First-principles data

lanthanum gallium tantalum oxide (La₆Ga₁₁TaO₂₈) (space group C2) / HSE06 / computed band gap: 5.32 eV
lanthanum palladium oxide (LaPd₂O₄) (space group I4₁/a) / HSE06 / computed band gap: 0.00 eV
In₂AgAsTe₂ (space group I4̄m2) / HSE06 / computed band gap: 0.51 eV
lutetium indium sulfide (Lu₃InS₆) (space group Cmc2₁) / HSE06 / computed band gap: 2.93 eV
InGeO₃ (space group P3̄1m) / DD-RSH-CAM with spin-orbit coupling / computed band gap: 4.06 eV
BaHfB₂O₆ (space group R3̄c) / PBE0 / computed band gap: 7.47 eV
In₂Se (indium(I) selenide) (space group P3̄m1) / HSE06+D3 / computed band gap: 0.00 eV
scandium sulfide (Sc₃S₂) (space group R3̄m) / r²SCAN+rVV10 / computed band gap: 0.00 eV